Simulation summary

With DFT-LDA, we obtain for the (10-10) surface of LiAuSn2 [P-3m1] (3.7 Å film) a surface energy σ of 0.70 J m-2. Calculations on a (100)-oriented surface of CoAuAs$_2$S$_2$ [P2$_1$, no. 4] (11.8-Å-thick slab) with GGA-PBEsol (remark: doubtful: it includes the strain energy of another functional's geometry) yield a surface energy σ of 0.82 J m-2. With GGA-PBE, we obtain for the (100) surface of monoclinic InGaO3 [C2/m] (12.9 Å film) a surface energy σ of 0.40 J m-2. With r²SCAN, we obtain for the (110) surface of thortveitite (Sc2Si2O7) [C2/m] (5.1 Å film) (remark: doubtful: it includes the strain energy of another functional's geometry) a surface energy σ of 1.13 J m-2. With PET-OMat-S (machine-learned potential), we obtain for a (11-20)-oriented surface of CdZnSeTe [P3m1, no. 156] (8.7-Å-thick slab) a surface energy σ of 0.20 J m-2. Calculations on the (001) surface of WTiO4 [P2/c] (9.8 Å film) with GGA-PBE yield a surface energy σ of 0.67 J m-2. With GGA-PBEsol, we obtain for a (11-20)-oriented surface of SrCdF$_4$ [R-3m, no. 166] (7.9-Å-thick slab) a surface energy σ of 0.48 J m-2. Calculations on a (0001)-oriented surface of GaAlO$_3$ [R-3, no. 148] (13.4-Å-thick slab) with GGA-PBEsol (remark: doubtful: it includes the strain energy of another functional's geometry) yield a surface energy σ of 1.39 J m-2. With PET-OMAD-S (machine-learned potential), we obtain for a (0001)-oriented surface of α-quartz silicon dioxide (9.1-Å-thick slab) a surface energy σ of 2.34 J m-2. As measured, SiO2 (quartz, P3121) has a mean surface energy of 0.78 J/m² (powder). Calculations on a (001)-oriented surface of NaCl-type calcium selenide (11.8-Å-thick slab) with PBE+D3 yield a surface energy σ of 0.58 J m-2. With GGA-PBEsol, we obtain for a (010)-oriented surface of Ga$_5$AlP$_6$ [Cm, no. 8] (5.8-Å-thick slab) a surface energy σ of 0.92 J m-2. With GGA-PBEsol, we obtain for a (100)-oriented surface of tetragonal STO (11.0-Å-thick slab) a surface energy σ of 1.08 J m-2. With DFT-LDA, we obtain for a (100)-oriented surface of ScIn$_3$Te$_4$ [I-42m, no. 121] (12.4-Å-thick slab) a surface energy σ of 0.25 J m-2. Calculations on a (001)-oriented surface of Ti$_2$SiGe$_3$ [P2/c, no. 13] (4.3-Å-thick slab) with GGA-PBEsol yield a surface energy σ of 1.67 J m-2. Calculations on a (0001)-oriented surface of beta-silicon nitride (7.3-Å-thick slab) with GGA-PBEsol (remark: doubtful: it includes the strain energy of another functional's geometry) yield a surface energy σ of 2.88 J m-2. When Si3N4 (phase not stated) is measured, the mean surface energy is 1.8 J/m² (clean powder). With GGA-PBEsol, we obtain for a (010)-oriented surface of HZO [P2$_1$/m, no. 11] (7.2-Å-thick slab) (remark: doubtful: it includes the strain energy of another functional's geometry) a surface energy σ of 1.09 J m-2. Calculations on the (100) surface of PdNiSn2 [Pmn21] (3.9 Å film) with PET-OMat-S (machine-learned potential) yield a surface energy σ of 0.89 J m-2. With PBE+D3, we obtain for the (10-11) surface of Sn4P3 [R-3m] (3.5 Å film) a surface energy σ of 0.55 J m-2. Calculations on a (10-11)-oriented surface of ilmenite-type cadmium titanium oxide (8.7-Å-thick slab) with revPBE (remark: doubtful: it includes the strain energy of another functional's geometry) yield a surface energy σ of 0.89 J m-2. Calculations on the (010) surface of FeNiB2 [Amm2] (8.4 Å film) with DFT-LDA yield a surface energy σ of 3.54 J m-2. With PET-OMAD-S (machine-learned potential), we obtain for the (001) surface of W2MoSi6 [C222] (13.3 Å film) a surface energy σ of 1.89 J m-2. With GGA-PBEsol, we obtain for a (10-10)-oriented surface of L11 NiCu [R-3m, no. 166] (3.6-Å-thick slab) a surface energy σ of 2.34 J m-2. With GGA-PBE, we obtain for a (110)-oriented surface of niobium phosphide [I4$_1$md, no. 109] (8.2-Å-thick slab) (remark: doubtful: it includes the strain energy of another functional's geometry) a surface energy σ of 2.13 J m-2. With GGA-PBEsol, we obtain for a (100)-oriented surface of ThAgPO [P4/nmm, no. 129] (4.0-Å-thick slab) a surface energy σ of 1.24 J m-2.